First-principles data

crystal  case  functional  remark  reaction enthalpy ΔH at T = 298 K [eV]
reaction MoOF4(g) + 7/4 chd(g) → Mo(s) + 5/3 C6H6(g) + 1/2 CO2(g) + 4 HF(g)  chd: 1,3-cyclohexadiene  ωB97M(2) with measured sublimation enthalpies  the same calculation in ωB97M-V missed its lab check  0.11
reaction W((CH3)3CN)2(N(CH3)2)2(g) + 2/3 Si3H8(g) → WSi2(s) + 2 CH3C(CH2)CH3(g) + 2 CH3NCH2(g) + 5/3 H2(g) + 2 NH3(g)  -  ωB97M-V with measured sublimation enthalpies and rev-vdW-DF2's formation energy of the solid  this method missed its lab check  0.18
the reaction ScCp2Cl(g) + 4 AlH3(N(CH3)3)(g) → Al3Sc(s) + AlCl(g) + 2 CpH(g) + 4 N(CH3)3(g) + 5 H2(g)  -  ωB97M(2) with measured sublimation enthalpies and rev-vdW-DF2's formation energy of the solid  the same calculation in ωB97M-V missed its lab check  3.66
the reaction Rh(EtCp)(cod)(g) + 9/2 CH3CH(CH3)OH(g) → Rh(s) + 9/2 CH3C(CH3)O(g) + 15/2 C2H4(g)  cod: 1,5-cyclooctadiene  CCSD(T) with measured sublimation enthalpies  -  5.32